Relaxed structures from a DFT study of Mo at the coincidence interface of Rh(111) with two sheets of graphene

They can include metastable forms and reference structures, such as a clean host or a free molecule. Learned potentials proposed many of the starting structures, and made any amorphous part.

A periodic cell (C64MoRh90), relaxed in r2SCAN+rVV10 with the first 45 atoms held:
155
Lattice="9.3746 2.3196 0 -6.6962 6.9589 0 0 0 22.1977" pbc="T T T"
C -3.356 3.497 15.655
C 5.347 3.485 15.655
C 4 3.873 15.656
C 6.356 4.457 15.656
C 3.663 5.233 15.655
C 4.673 6.205 15.656
C 5.68 2.144 15.91
C 3.005 2.914 15.913
C 7.684 4.075 15.913
C -2.361 4.456 15.91
C 2.336 5.615 15.91
C 4.34 7.546 15.913
C 4.676 1.186 16.094
C 3.344 1.572 16.113
C 7.012 1.767 16.105
C -0.698 2.72 16.113
C 8.012 2.727 16.094
C 1.674 3.304 16.094
C -1.03 4.066 16.094
C 1.343 4.65 16.105
C -2.7 5.798 16.105
C -4.032 6.185 16.094
C 2.008 6.963 16.094
C 3.008 7.923 16.113
C 2.346 0.584 16.37
C 0.992 0.979 16.419
C 0.657 2.349 16.37
C 9.347 2.323 16.37
C -0.012 5.023 16.354
C -0.347 6.391 16.391
C -1.7 6.785 16.354
C 0.67 7.366 16.354
Rh 0.968 2.531 18.628
Rh 9.034 2.502 18.628
Rh -0.329 4.842 18.623
Rh -4.348 7.182 18.628
Rh -1.699 7.15 18.623
Rh 0.985 7.182 18.623
Rh -1.703 2.513 18.7
Rh 3.668 2.546 18.7
Rh 6.334 2.536 18.697
Rh -3.027 4.827 18.697
Rh 5.01 4.845 18.724
Rh 2.348 4.853 18.697
Rh 3.69 7.157 18.7
Rh 0.992 0.978 0.809
Rh 3.676 0.978 0.803
Rh -3.03 3.298 0.804
Rh -0.35 3.303 0.807
Rh 2.333 3.297 0.806
Rh 5.011 3.299 0.808
Rh 7.686 3.296 0.806
Rh -4.365 5.616 0.808
Rh -1.688 5.619 0.801
Rh 0.993 5.617 0.801
Rh 3.672 5.615 0.803
Rh -0.346 7.939 0.798
Rh 2.328 7.932 0.806
Rh -1.675 2.53 2.987
Rh 0.993 2.522 3.007
Rh 3.669 2.525 3.006
Rh 6.349 2.525 3.001
Rh 9.027 2.527 3.005
Rh -3.028 4.846 3.001
Rh -0.35 4.843 3.003
Rh 2.314 4.849 2.983
Rh 5.007 4.841 2.999
Rh -4.364 7.166 3.005
Rh -1.686 7.153 2.983
Rh 0.992 7.166 3.001
Rh 3.67 7.164 3.004
Rh -0.352 1.754 5.206
Rh 2.333 1.754 5.196
Rh 5.01 1.764 5.201
Rh -1.691 4.075 5.203
Rh 0.989 4.07 5.202
Rh 3.679 4.067 5.203
Rh 6.337 4.067 5.202
Rh -5.704 6.39 5.205
Rh -3.023 6.392 5.204
Rh -0.345 6.392 5.203
Rh 2.33 6.388 5.205
Rh 5.009 6.388 5.195
Rh 0.988 8.712 5.194
Rh 1.013 0.982 7.358
Rh 3.68 1.003 7.362
Rh -3.04 3.274 7.367
Rh -0.371 3.295 7.364
Rh 2.356 3.299 7.363
Mo 5.008 3.299 7.447
Rh 7.661 3.296 7.365
Rh -4.375 5.596 7.363
Rh -1.681 5.638 7.367
Rh 1.006 5.598 7.367
Rh 3.684 5.595 7.368
Rh -0.364 7.961 7.365
Rh 2.316 7.956 7.361
Rh -1.69 2.525 9.53
Rh 0.973 2.516 9.505
Rh 3.675 2.525 9.536
Rh 6.349 2.524 9.533
Rh 9.042 2.522 9.509
Rh -0.355 4.844 9.501
Rh 2.323 4.831 9.529
Rh 5.008 4.838 9.545
Rh -3.027 4.864 9.508
Rh 1 7.149 9.499
Rh -4.372 7.155 9.508
Rh -1.684 7.171 9.523
Rh 3.656 7.171 9.515
C -3.289 3.522 12.547
C 5.078 4.873 12.487
C 3.736 5.262 12.541
C -1.618 1.78 12.633
C 4.408 2.55 12.627
C 3.068 2.939 12.621
C -1.95 3.135 12.619
C 6.751 3.13 12.632
C 5.413 3.516 12.561
C 2.731 4.295 12.607
C -3.624 4.875 12.613
C -4.966 5.261 12.621
C 3.401 6.615 12.607
C 0.055 0.041 12.709
C 2.401 0.62 12.707
C -0.28 1.394 12.698
C 7.085 1.78 12.75
C 2.065 1.974 12.689
C 0.726 2.361 12.701
C 0.391 3.715 12.742
C -0.948 4.1 12.738
C 1.396 4.682 12.729
C -2.621 5.838 12.743
C -5.301 6.612 12.694
C 2.064 7 12.733
C 1.728 8.352 12.749
C 4.743 1.2 12.751
C -1.283 5.452 12.803
C 1.061 6.034 12.795
C -2.957 7.191 12.753
C -0.615 7.773 12.811
C -0.279 6.419 12.856
Rh 2.325 1.746 20.842
Rh 5.012 1.738 20.834
Rh -0.339 1.75 20.843
Rh -1.675 4.083 20.835
Rh 0.984 4.058 20.825
Rh 3.661 4.063 20.843
Rh 6.36 4.068 20.843
Rh -5.707 6.401 20.844
Rh -3.034 6.401 20.823
Rh -0.345 6.389 20.826
Rh 2.317 6.397 20.832
Rh 5.007 6.404 20.841
Rh 1.005 8.713 20.823

A periodic cell (C64MoRh90), relaxed in r2SCAN+rVV10 with the first 45 atoms held:
155
Lattice="9.3746 2.3196 0 -6.6962 6.9589 0 0 0 22.1977" pbc="T T T"
C -3.356 3.497 15.655
C 5.347 3.485 15.655
C 4 3.873 15.656
C 6.356 4.457 15.656
C 3.663 5.233 15.655
C 4.673 6.205 15.656
C 5.68 2.144 15.91
C 3.005 2.914 15.913
C 7.684 4.075 15.913
C -2.361 4.456 15.91
C 2.336 5.615 15.91
C 4.34 7.546 15.913
C 4.676 1.186 16.094
C 3.344 1.572 16.113
C 7.012 1.767 16.105
C -0.698 2.72 16.113
C 8.012 2.727 16.094
C 1.674 3.304 16.094
C -1.03 4.066 16.094
C 1.343 4.65 16.105
C -2.7 5.798 16.105
C -4.032 6.185 16.094
C 2.008 6.963 16.094
C 3.008 7.923 16.113
C 2.346 0.584 16.37
C 0.992 0.979 16.419
C 0.657 2.349 16.37
C 9.347 2.323 16.37
C -0.012 5.023 16.354
C -0.347 6.391 16.391
C -1.7 6.785 16.354
C 0.67 7.366 16.354
Rh 0.968 2.531 18.628
Rh 9.034 2.502 18.628
Rh -0.329 4.842 18.623
Rh -4.348 7.182 18.628
Rh -1.699 7.15 18.623
Rh 0.985 7.182 18.623
Rh -1.703 2.513 18.7
Rh 3.668 2.546 18.7
Rh 6.334 2.536 18.697
Rh -3.027 4.827 18.697
Rh 5.01 4.845 18.724
Rh 2.348 4.853 18.697
Rh 3.69 7.157 18.7
Rh 0.991 0.979 0.807
Rh 3.675 0.98 0.802
Rh -3.029 3.299 0.806
Rh -0.351 3.302 0.802
Rh 2.332 3.298 0.806
Rh 5.011 3.3 0.806
Rh 7.687 3.299 0.806
Rh -4.366 5.617 0.806
Rh -1.69 5.62 0.802
Rh 0.991 5.614 0.802
Rh 3.67 5.615 0.805
Rh -0.344 7.938 0.802
Rh 2.329 7.932 0.802
Rh -1.687 2.522 3.002
Rh 0.99 2.523 3.002
Rh 3.666 2.526 3.002
Rh 6.35 2.525 2.999
Rh 9.029 2.526 3.002
Rh -3.029 4.847 2.999
Rh -0.346 4.845 2.989
Rh 2.329 4.843 2.999
Rh 5.009 4.845 3.001
Rh -4.368 7.167 3.001
Rh -1.69 7.163 2.989
Rh 0.99 7.167 2.989
Rh 3.672 7.167 3.002
Rh 5.008 1.739 5.171
Rh -0.352 1.756 5.2
Rh 2.334 1.754 5.2
Rh -1.677 4.08 5.172
Rh 0.997 4.075 5.196
Rh 3.672 4.073 5.202
Rh 6.346 4.075 5.202
Rh -5.708 6.388 5.2
Rh -3.029 6.385 5.196
Rh -0.349 6.392 5.19
Rh 2.317 6.399 5.171
Rh 5.006 6.389 5.202
Rh 0.984 8.716 5.196
Rh 0.99 0.979 7.365
Rh 3.675 0.979 7.357
Rh -3.038 3.294 7.405
Rh -0.352 3.305 7.356
Rh 2.326 3.296 7.367
Rh 5.009 3.31 7.404
Rh 7.691 3.298 7.368
Rh -4.368 5.623 7.368
Rh -1.689 5.619 7.359
Rh 0.989 5.619 7.358
Rh 3.678 5.612 7.405
Rh -0.349 7.939 7.358
Rh 2.327 7.933 7.358
Rh -1.701 2.509 9.537
Rh 1.005 2.521 9.52
Rh 3.661 2.545 9.537
Rh 6.35 2.532 9.53
Rh 9.02 2.54 9.52
Rh -3.035 4.844 9.531
Rh -0.381 4.843 9.511
Rh 2.331 4.837 9.53
Mo 5.008 4.845 9.454
Rh 1.005 7.137 9.51
Rh -4.379 7.151 9.52
Rh -1.675 7.191 9.511
Rh 3.688 7.157 9.539
C -3.334 3.506 12.547
C 5.367 3.498 12.549
C 5.032 4.856 12.479
C 3.688 5.244 12.545
C -1.663 1.762 12.642
C 4.361 2.532 12.627
C 3.022 2.922 12.639
C -1.996 3.117 12.627
C 6.706 3.112 12.63
C 2.685 4.278 12.624
C -3.67 4.858 12.626
C -5.013 5.244 12.638
C 3.355 6.598 12.624
C 0.009 0.023 12.731
C 2.354 0.602 12.73
C -0.326 1.377 12.72
C 2.019 1.956 12.718
C 0.68 2.344 12.73
C -5.348 6.595 12.718
C 4.697 1.183 12.755
C 7.039 1.763 12.757
C 0.345 3.697 12.765
C -0.994 4.083 12.753
C 1.349 4.664 12.752
C -1.329 5.435 12.812
C -2.668 5.821 12.755
C 1.015 6.016 12.81
C 2.018 6.983 12.752
C -3.003 7.174 12.767
C -0.661 7.755 12.814
C 1.682 8.335 12.767
C -0.325 6.402 12.864
Rh 2.324 1.746 20.841
Rh 5.013 1.738 20.833
Rh -0.339 1.75 20.841
Rh -1.677 4.082 20.833
Rh 0.986 4.061 20.823
Rh 3.661 4.064 20.843
Rh 6.36 4.068 20.843
Rh -5.708 6.401 20.842
Rh -3.034 6.402 20.824
Rh -0.348 6.392 20.826
Rh 2.317 6.396 20.833
Rh 5.007 6.404 20.843
Rh 1.004 8.712 20.824

A periodic cell (C64MoRh90), relaxed in r2SCAN+rVV10 with the first 45 atoms held:
155
Lattice="9.3746 2.3196 0 -6.6962 6.9589 0 0 0 22.1977" pbc="T T T"
C -3.356 3.497 15.655
C 5.347 3.485 15.655
C 4 3.873 15.656
C 6.356 4.457 15.656
C 3.663 5.233 15.655
C 4.673 6.205 15.656
C 5.68 2.144 15.91
C 3.005 2.914 15.913
C 7.684 4.075 15.913
C -2.361 4.456 15.91
C 2.336 5.615 15.91
C 4.34 7.546 15.913
C 4.676 1.186 16.094
C 3.344 1.572 16.113
C 7.012 1.767 16.105
C -0.698 2.72 16.113
C 8.012 2.727 16.094
C 1.674 3.304 16.094
C -1.03 4.066 16.094
C 1.343 4.65 16.105
C -2.7 5.798 16.105
C -4.032 6.185 16.094
C 2.008 6.963 16.094
C 3.008 7.923 16.113
C 2.346 0.584 16.37
C 0.992 0.979 16.419
C 0.657 2.349 16.37
C 9.347 2.323 16.37
C -0.012 5.023 16.354
C -0.347 6.391 16.391
C -1.7 6.785 16.354
C 0.67 7.366 16.354
Rh 0.968 2.531 18.628
Rh 9.034 2.502 18.628
Rh -0.329 4.842 18.623
Rh -4.348 7.182 18.628
Rh -1.699 7.15 18.623
Rh 0.985 7.182 18.623
Rh -1.703 2.513 18.7
Rh 3.668 2.546 18.7
Rh 6.334 2.536 18.697
Rh -3.027 4.827 18.697
Rh 5.01 4.845 18.724
Rh 2.348 4.853 18.697
Rh 3.69 7.157 18.7
Rh 0.994 0.979 0.809
Rh 3.677 0.977 0.801
Rh -3.029 3.298 0.803
Rh -0.35 3.304 0.805
Rh 2.332 3.3 0.805
Rh 5.01 3.299 0.802
Rh 7.685 3.3 0.804
Rh -4.366 5.613 0.809
Rh -1.688 5.618 0.799
Rh 0.99 5.617 0.799
Rh 3.668 5.614 0.801
Rh -0.349 7.937 0.797
Rh 2.324 7.935 0.806
Rh -1.688 2.523 3.001
Rh 0.989 2.526 3.003
Rh 3.666 2.526 2.999
Rh 6.349 2.523 2.994
Rh 9.026 2.521 2.994
Rh -3.024 4.848 2.998
Rh -0.351 4.844 3
Rh 2.325 4.843 2.997
Rh 5.008 4.844 2.993
Rh -4.371 7.171 2.993
Rh -1.688 7.167 2.997
Rh 0.989 7.162 2.997
Rh 3.675 7.168 2.993
Rh -0.352 1.738 5.171
Rh 2.325 1.76 5.197
Rh 5.004 1.751 5.197
Rh -1.688 4.071 5.199
Rh 0.989 4.076 5.198
Rh 3.666 4.078 5.198
Rh 6.348 4.072 5.198
Rh -5.706 6.391 5.19
Rh -3.041 6.4 5.168
Rh -0.352 6.391 5.198
Rh 2.341 6.399 5.17
Rh 5.014 6.392 5.196
Rh 0.986 8.705 5.194
Rh 0.989 0.978 7.352
Rh 3.664 0.975 7.356
Rh -3.035 3.295 7.37
Rh -0.349 3.307 7.394
Rh 2.334 3.295 7.368
Rh 5.007 3.301 7.372
Rh 7.691 3.299 7.357
Rh -4.372 5.619 7.355
Rh -1.684 5.612 7.395
Rh 0.981 5.613 7.396
Rh 3.666 5.623 7.361
Rh -0.35 7.944 7.367
Rh 2.329 7.94 7.355
Mo -0.357 4.846 9.43
Rh -1.696 2.55 9.535
Rh 0.974 2.532 9.526
Rh 3.656 2.539 9.526
Rh 6.346 2.503 9.521
Rh 9.04 2.544 9.512
Rh 2.304 4.819 9.533
Rh 5.026 4.846 9.54
Rh -3.018 4.853 9.528
Rh -4.353 7.147 9.51
Rh 0.982 7.146 9.523
Rh -1.665 7.161 9.524
Rh 3.637 7.162 9.517
C 5.032 4.877 12.489
C -1.663 1.784 12.645
C 4.362 2.554 12.628
C 3.022 2.944 12.637
C -1.996 3.139 12.635
C 6.706 3.135 12.634
C -3.335 3.527 12.56
C 5.367 3.52 12.555
C 2.686 4.3 12.629
C -3.67 4.879 12.634
C -5.012 5.266 12.641
C 3.69 5.266 12.554
C 3.356 6.619 12.629
C 0.009 0.045 12.73
C 2.355 0.624 12.731
C -0.325 1.399 12.721
C 2.02 1.978 12.717
C 0.68 2.365 12.732
C -5.347 6.617 12.717
C 4.697 1.205 12.76
C 7.039 1.785 12.762
C 0.346 3.719 12.772
C -0.994 4.105 12.762
C 1.351 4.686 12.763
C -1.329 5.457 12.826
C -2.668 5.843 12.765
C 1.016 6.039 12.827
C 2.019 7.005 12.76
C -3.003 7.196 12.773
C -0.661 7.778 12.826
C 1.683 8.357 12.771
C -0.324 6.425 12.882
Rh -0.338 1.75 20.842
Rh 2.323 1.746 20.842
Rh 5.01 1.739 20.831
Rh -1.676 4.08 20.833
Rh 0.986 4.06 20.823
Rh 3.66 4.064 20.84
Rh 6.361 4.067 20.84
Rh -5.708 6.401 20.845
Rh -3.036 6.401 20.823
Rh -0.348 6.392 20.824
Rh 2.317 6.398 20.832
Rh 5.007 6.405 20.841
Rh 1.005 8.712 20.823

A slab (C64MoRh90), relaxed in r2SCAN+rVV10 with the first 45 atoms held:
155
Lattice="9.3746 2.3196 0 -6.6962 6.9589 0 0 0 32.23" pbc="T T F"
C -3.356 3.497 9.67
C 5.347 3.485 9.67
C 4 3.873 9.671
C 6.356 4.457 9.671
C 3.663 5.233 9.67
C 4.673 6.205 9.671
C 5.68 2.144 9.925
C 3.005 2.914 9.928
C 7.684 4.075 9.928
C -2.361 4.456 9.925
C 2.336 5.615 9.925
C 4.34 7.546 9.928
C 4.676 1.186 10.109
C 3.344 1.572 10.128
C 7.012 1.767 10.12
C -0.698 2.72 10.128
C 8.012 2.727 10.109
C 1.674 3.304 10.109
C -1.03 4.066 10.109
C 1.343 4.65 10.12
C -2.7 5.798 10.12
C -4.032 6.185 10.109
C 2.008 6.963 10.109
C 3.008 7.923 10.128
C 2.346 0.584 10.385
C 0.992 0.979 10.434
C 0.657 2.349 10.385
C 9.347 2.323 10.385
C -0.012 5.023 10.369
C -0.347 6.391 10.406
C -1.7 6.785 10.369
C 0.67 7.366 10.369
Rh 0.968 2.531 12.643
Rh 9.034 2.502 12.643
Rh -0.329 4.842 12.638
Rh -4.348 7.182 12.643
Rh -1.699 7.15 12.638
Rh 0.985 7.182 12.638
Rh -1.703 2.513 12.715
Rh 3.668 2.546 12.715
Rh 6.334 2.536 12.712
Rh -3.027 4.827 12.712
Rh 5.01 4.845 12.739
Rh 2.348 4.853 12.712
Rh 3.69 7.157 12.715
C 5.363 3.458 6.533
C 5.028 4.812 6.499
C 3.688 5.199 6.529
C 6.033 5.779 6.53
C 4.358 2.492 6.584
C 3.019 2.878 6.602
C -2.003 3.072 6.584
C 6.702 3.072 6.586
C 7.706 4.038 6.604
C 2.684 4.232 6.582
C -3.677 4.812 6.58
C 3.354 6.552 6.579
C 2.015 6.938 6.649
C 4.358 7.518 6.598
C -0.33 1.333 6.668
C 2.015 1.913 6.666
C 0.675 2.299 6.677
C 0.341 3.652 6.671
C -0.999 4.038 6.652
C 1.346 4.618 6.65
C -1.334 5.391 6.676
C -2.673 5.777 6.65
C 1.011 5.971 6.674
C -0.329 6.358 6.702
C -5.351 6.551 6.664
C -3.008 7.131 6.67
C -4.347 7.518 6.675
C -0.664 7.712 6.677
C -2.003 8.098 6.653
C 1.68 8.291 6.67
C 0.34 8.678 6.654
C 2.684 9.257 6.676
Rh 5.011 1.738 14.849
Rh -1.674 4.08 14.85
Rh 0.987 4.059 14.839
Rh -3.033 6.402 14.84
Rh -0.346 6.392 14.841
Rh 2.32 6.398 14.848
Rh 1.007 8.716 14.842
Rh -0.335 1.747 14.862
Rh 2.324 1.746 14.858
Rh 3.661 4.064 14.859
Rh 6.362 4.066 14.858
Rh -5.708 6.399 14.861
Rh 5.008 6.404 14.858
Rh 0.994 0.98 17.026
Rh 3.678 0.978 17.018
Rh -3.028 3.301 17.018
Rh -0.349 3.306 17.018
Rh 2.332 3.3 17.024
Rh 5.011 3.3 17.02
Rh 7.686 3.301 17.025
Rh -4.364 5.616 17.021
Rh -1.686 5.619 17.016
Rh 0.991 5.617 17.012
Rh 3.671 5.616 17.02
Rh -0.348 7.938 17.012
Rh 2.327 7.932 17.022
Rh -1.682 2.511 19.203
Rh 0.991 2.527 19.224
Rh 3.667 2.523 19.219
Rh 6.351 2.521 19.217
Rh 9.031 2.526 19.227
Rh -3.02 4.85 19.217
Rh -0.349 4.847 19.216
Rh 2.326 4.848 19.215
Rh 5.013 4.847 19.212
Rh -4.376 7.172 19.206
Rh -1.687 7.164 19.216
Rh 1.005 7.172 19.199
Rh 3.676 7.168 19.221
Rh -0.342 1.754 21.423
Rh 2.333 1.752 21.424
Rh 5.011 1.751 21.409
Rh -1.683 4.084 21.417
Rh 0.993 4.077 21.41
Rh 3.673 4.074 21.418
Rh 6.353 4.074 21.419
Rh -5.702 6.388 21.422
Rh -3.012 6.385 21.418
Rh -0.354 6.388 21.417
Rh 2.332 6.394 21.419
Rh 5.016 6.392 21.41
Rh 0.991 8.715 21.418
Rh 1.008 0.962 23.587
Rh 3.688 0.958 23.584
Rh -3.012 3.323 23.584
Rh -0.359 3.323 23.585
Rh 2.318 3.318 23.582
Rh 5.004 3.278 23.579
Rh 7.699 3.321 23.587
Rh -4.336 5.621 23.584
Rh 0.968 5.62 23.586
Rh 3.696 5.624 23.579
Rh -0.356 7.916 23.585
Rh 2.309 7.937 23.586
Mo -1.685 5.62 23.667
Rh -1.683 2.532 25.745
Rh 1.004 2.52 25.722
Rh 3.663 2.539 25.726
Rh 6.351 2.542 25.722
Rh 9.028 2.529 25.724
Rh 5.006 4.835 25.725
Rh 2.346 4.851 25.726
Rh -4.361 7.162 25.746
Rh 0.988 7.167 25.747
Rh 3.66 7.162 25.722
Rh -3.015 4.853 25.754
Rh -0.355 4.854 25.754
Rh -1.686 7.157 25.755

A slab (C64MoRh91), relaxed in r2SCAN+rVV10 with the first 45 atoms held:
156
Lattice="9.3746 2.3196 0 -6.6962 6.9589 0 0 0 32.23" pbc="T T F"
C -3.356 3.497 9.67
C 5.347 3.485 9.67
C 4 3.873 9.671
C 6.356 4.457 9.671
C 3.663 5.233 9.67
C 4.673 6.205 9.671
C 5.68 2.144 9.925
C 3.005 2.914 9.928
C 7.684 4.075 9.928
C -2.361 4.456 9.925
C 2.336 5.615 9.925
C 4.34 7.546 9.928
C 4.676 1.186 10.109
C 3.344 1.572 10.128
C 7.012 1.767 10.12
C -0.698 2.72 10.128
C 8.012 2.727 10.109
C 1.674 3.304 10.109
C -1.03 4.066 10.109
C 1.343 4.65 10.12
C -2.7 5.798 10.12
C -4.032 6.185 10.109
C 2.008 6.963 10.109
C 3.008 7.923 10.128
C 2.346 0.584 10.385
C 0.992 0.979 10.434
C 0.657 2.349 10.385
C 9.347 2.323 10.385
C -0.012 5.023 10.369
C -0.347 6.391 10.406
C -1.7 6.785 10.369
C 0.67 7.366 10.369
Rh 0.968 2.531 12.643
Rh 9.034 2.502 12.643
Rh -0.329 4.842 12.638
Rh -4.348 7.182 12.643
Rh -1.699 7.15 12.638
Rh 0.985 7.182 12.638
Rh -1.703 2.513 12.715
Rh 3.668 2.546 12.715
Rh 6.334 2.536 12.712
Rh -3.027 4.827 12.712
Rh 5.01 4.845 12.739
Rh 2.348 4.853 12.712
Rh 3.69 7.157 12.715
Mo 2.218 5.56 5.006
C 5.366 3.402 6.528
C 5.046 4.749 6.486
C 6.035 5.718 6.519
C 4.355 2.43 6.591
C 3.021 2.801 6.619
C -2.004 3.014 6.584
C 6.701 3.016 6.589
C 7.705 3.982 6.605
C 2.685 4.166 6.645
C -3.677 4.761 6.576
C 3.696 5.139 6.565
C 3.359 6.502 6.636
C 4.372 7.477 6.604
C -0.333 1.277 6.678
C 2.017 1.852 6.688
C 0.668 2.241 6.702
C 0.323 3.581 6.718
C -1.004 3.976 6.684
C -1.341 5.338 6.716
C -2.676 5.723 6.662
C -5.348 6.496 6.678
C 2.012 6.89 6.748
C -3.01 7.075 6.684
C -4.347 7.461 6.687
C -0.672 7.655 6.721
C -2.007 8.041 6.671
C 1.672 8.255 6.713
C 0.339 8.628 6.688
C 2.678 9.205 6.696
C 1.338 4.555 6.755
C 0.999 5.918 6.801
C -0.352 6.308 6.771
Rh 5.012 1.739 14.85
Rh -1.675 4.08 14.85
Rh 0.987 4.06 14.84
Rh -3.033 6.403 14.84
Rh -0.346 6.392 14.841
Rh 2.319 6.397 14.849
Rh 1.006 8.713 14.84
Rh -0.337 1.749 14.86
Rh 2.325 1.746 14.86
Rh 3.661 4.064 14.859
Rh 6.361 4.068 14.859
Rh -5.705 6.401 14.86
Rh 5.008 6.404 14.859
Rh 0.992 0.98 17.025
Rh 3.676 0.979 17.02
Rh -3.028 3.3 17.02
Rh -0.35 3.305 17.02
Rh 2.332 3.3 17.023
Rh 5.011 3.301 17.021
Rh 7.687 3.3 17.023
Rh -4.365 5.618 17.023
Rh -1.687 5.619 17.014
Rh 0.992 5.618 17.014
Rh 3.671 5.617 17.02
Rh -0.347 7.939 17.014
Rh 2.327 7.934 17.02
Rh -1.684 2.524 19.218
Rh 0.991 2.525 19.221
Rh 3.668 2.526 19.218
Rh 6.352 2.523 19.214
Rh 9.031 2.527 19.22
Rh -0.348 4.845 19.213
Rh 2.328 4.846 19.213
Rh 5.01 4.846 19.211
Rh -3.023 4.85 19.214
Rh -4.365 7.168 19.221
Rh -1.686 7.167 19.213
Rh 0.994 7.165 19.213
Rh 3.672 7.169 19.218
Rh -0.347 1.754 21.417
Rh 2.334 1.755 21.417
Rh 5.012 1.754 21.412
Rh -1.685 4.073 21.412
Rh 0.994 4.075 21.412
Rh 3.673 4.074 21.412
Rh 6.35 4.073 21.412
Rh -5.702 6.392 21.417
Rh -3.022 6.392 21.412
Rh -0.346 6.393 21.411
Rh 2.333 6.393 21.412
Rh 5.012 6.392 21.412
Rh 0.993 8.712 21.412
Rh 0.994 0.981 23.585
Rh 3.673 0.981 23.584
Rh -3.024 3.301 23.583
Rh -0.346 3.302 23.584
Rh 2.333 3.301 23.585
Rh 5.011 3.3 23.583
Rh 7.689 3.3 23.585
Rh -4.363 5.62 23.585
Rh -1.684 5.62 23.585
Rh 0.993 5.621 23.585
Rh 3.672 5.621 23.583
Rh -0.346 7.939 23.585
Rh 2.332 7.939 23.584
Rh -1.687 2.528 25.733
Rh 0.993 2.529 25.733
Rh 3.671 2.529 25.733
Rh 6.348 2.529 25.733
Rh 9.028 2.529 25.733
Rh -3.025 4.848 25.733
Rh -0.347 4.848 25.734
Rh 2.332 4.849 25.733
Rh 5.01 4.848 25.733
Rh -4.365 7.168 25.733
Rh -1.687 7.168 25.734
Rh 0.993 7.168 25.734
Rh 3.672 7.168 25.733

A slab (C64MoRh91), relaxed in r2SCAN+rVV10 with the first 45 atoms held:
156
Lattice="9.3746 2.3196 0 -6.6962 6.9589 0 0 0 32.23" pbc="T T F"
C -3.356 3.497 9.67
C 5.347 3.485 9.67
C 4 3.873 9.671
C 6.356 4.457 9.671
C 3.663 5.233 9.67
C 4.673 6.205 9.671
C 5.68 2.144 9.925
C 3.005 2.914 9.928
C 7.684 4.075 9.928
C -2.361 4.456 9.925
C 2.336 5.615 9.925
C 4.34 7.546 9.928
C 4.676 1.186 10.109
C 3.344 1.572 10.128
C 7.012 1.767 10.12
C -0.698 2.72 10.128
C 8.012 2.727 10.109
C 1.674 3.304 10.109
C -1.03 4.066 10.109
C 1.343 4.65 10.12
C -2.7 5.798 10.12
C -4.032 6.185 10.109
C 2.008 6.963 10.109
C 3.008 7.923 10.128
C 2.346 0.584 10.385
C 0.992 0.979 10.434
C 0.657 2.349 10.385
C 9.347 2.323 10.385
C -0.012 5.023 10.369
C -0.347 6.391 10.406
C -1.7 6.785 10.369
C 0.67 7.366 10.369
Rh 0.968 2.531 12.643
Rh 9.034 2.502 12.643
Rh -0.329 4.842 12.638
Rh -4.348 7.182 12.643
Rh -1.699 7.15 12.638
Rh 0.985 7.182 12.638
Rh -1.703 2.513 12.715
Rh 3.668 2.546 12.715
Rh 6.334 2.536 12.712
Rh -3.027 4.827 12.712
Rh 5.01 4.845 12.739
Rh 2.348 4.853 12.712
Rh 3.69 7.157 12.715
Mo 2.978 7.993 5.05
C -3.326 3.473 6.527
C 5.372 3.468 6.529
C 5.037 4.819 6.494
C 3.703 5.19 6.537
C -1.657 1.736 6.63
C 4.368 2.503 6.582
C 3.03 2.889 6.603
C -1.991 3.085 6.583
C 6.707 3.083 6.609
C 2.697 4.24 6.585
C -3.646 4.819 6.593
C 3.367 6.552 6.65
C -0.325 1.366 6.723
C 7.025 1.738 6.702
C 2.03 1.927 6.693
C 0.682 2.315 6.708
C 0.349 3.665 6.677
C -0.989 4.05 6.652
C 1.351 4.629 6.661
C -4.995 5.207 6.67
C -1.323 5.402 6.681
C -2.659 5.785 6.663
C 1.005 5.969 6.703
C -0.321 6.364 6.727
C 2.018 6.942 6.736
C -2.997 7.148 6.688
C -4.322 7.545 6.712
C -0.658 7.727 6.704
C -1.994 8.112 6.659
C -5.334 6.569 6.764
C -6.684 6.961 6.801
C 1.679 8.306 6.789
Rh 5.012 1.739 14.85
Rh -1.675 4.08 14.85
Rh 0.987 4.06 14.84
Rh -3.033 6.403 14.84
Rh -0.346 6.392 14.841
Rh 2.319 6.397 14.85
Rh 1.006 8.713 14.84
Rh -0.337 1.749 14.86
Rh 2.325 1.746 14.86
Rh 3.661 4.064 14.859
Rh 6.362 4.068 14.859
Rh -5.705 6.401 14.86
Rh 5.008 6.404 14.859
Rh 0.992 0.98 17.025
Rh 3.677 0.979 17.02
Rh -3.028 3.3 17.02
Rh -0.35 3.305 17.02
Rh 2.332 3.3 17.023
Rh 5.011 3.301 17.021
Rh 7.687 3.3 17.023
Rh -4.365 5.617 17.023
Rh -1.687 5.619 17.014
Rh 0.992 5.618 17.014
Rh 3.671 5.617 17.02
Rh -0.347 7.939 17.014
Rh 2.327 7.934 17.02
Rh -1.684 2.524 19.218
Rh 0.991 2.525 19.221
Rh 3.668 2.526 19.218
Rh 6.352 2.523 19.214
Rh 9.031 2.527 19.221
Rh -0.348 4.845 19.213
Rh 2.328 4.846 19.214
Rh 5.01 4.846 19.211
Rh -3.023 4.85 19.214
Rh -4.365 7.168 19.221
Rh -1.686 7.167 19.213
Rh 0.994 7.165 19.213
Rh 3.673 7.169 19.218
Rh -0.347 1.754 21.417
Rh 2.334 1.755 21.417
Rh 5.012 1.754 21.412
Rh -1.685 4.073 21.412
Rh 0.994 4.075 21.413
Rh 3.673 4.074 21.412
Rh 6.35 4.073 21.412
Rh -5.702 6.392 21.417
Rh -3.022 6.392 21.413
Rh -0.345 6.393 21.411
Rh 2.333 6.393 21.413
Rh 5.012 6.392 21.412
Rh 0.993 8.712 21.413
Rh 0.994 0.981 23.585
Rh 3.673 0.981 23.584
Rh -3.024 3.3 23.583
Rh -0.346 3.302 23.585
Rh 2.333 3.301 23.585
Rh 5.011 3.3 23.583
Rh 7.689 3.3 23.585
Rh -4.362 5.62 23.585
Rh -1.684 5.62 23.586
Rh 0.993 5.621 23.586
Rh 3.672 5.621 23.583
Rh -0.346 7.939 23.586
Rh 2.332 7.939 23.585
Rh -1.686 2.528 25.734
Rh 0.993 2.529 25.733
Rh 3.671 2.529 25.734
Rh 6.349 2.529 25.733
Rh 9.028 2.529 25.733
Rh -3.025 4.848 25.733
Rh -0.347 4.848 25.734
Rh 2.332 4.849 25.733
Rh 5.01 4.848 25.733
Rh -4.365 7.168 25.733
Rh -1.687 7.168 25.735
Rh 0.993 7.168 25.734
Rh 3.672 7.168 25.734
